Simulation summary

SevenNet-l3i5 (machine-learned potential) gives monoclinic Cu2HgS2Se2Sn (space group C2, No. 5) a bulk elastic modulus of 58 GPa. PET-MAD-S 1.6 (machine-learned potential) gives tetragonal InPt2Ti (space group P4/mmm, No. 123) a formation enthalpy of -0.8 eV per atom. DFT-PBEsol gives monoclinic Au4LaSc2Si4Y (space group C2/m, No. 12) a D(E) averaged from about 0.4 eV below to about 0.4 eV above E_F of 0.508 states/eV per atom, a Hill shear modulus of 50.85 GPa, a Young's modulus (Voigt–Reuss–Hill average) of 132.2 GPa, a Poisson's ratio (Voigt–Reuss–Hill average) of 0.300, an aggregate compressional wave velocity V_P of 4.513 km s⁻¹ and a transverse wave speed c_T in a polycrystalline solid of 2.413 km s⁻¹. DFT (LDA) gives cubic Cu2P (space group Fm-3m, No. 225) a D(E) averaged from about 0.2 eV below to about 0.2 eV above E_F of 0.369 states/eV per atom, an average Fermi velocity of 8.145 10⁵ m/s, a Hill shear modulus of 52.49 GPa, a Young's modulus (Voigt–Reuss–Hill average) of 141.1 GPa, a second-order elastic constant C11 of 203.7 GPa and a second-order elastic constant C12 of 124.8 GPa.